Calculated properties

Crystal & Symmetry & System & Method & Result \\
\hline
MgAgSn$_{2}$ & P4/mmm & - & PET-OMAD-S (machine-learned potential) & formation enthalpy -0.07 eV/atom \\
MgY$_{2}$Cu & P4mm & in the MgY$_{2}$Ag lattice & LDA+SOC & net magnetization 0.00 Bohr magnetons per atom \\